{"formula": "wurtzite GaN", "sg": "P63mc, no. 186", "case": "Be_{i}-P_{N} associate, charge +1, spin 1/2, about Cs symmetry, nucleus: Ga with 4 N at 1.93 to 1.97 Å, 3.88 Å from the atom with the most spin", "xc": "HSE06", "remark": "this charge is never the stable one; the isotropic part lacks core polarization", "principal ⁶⁹Ga hyperfine value (smallest in size) [MHz]": 37.7, "principal ⁶⁹Ga hyperfine value (middle in size) [MHz]": 38.2, "principal ⁶⁹Ga hyperfine value (largest in size) [MHz]": 42.8}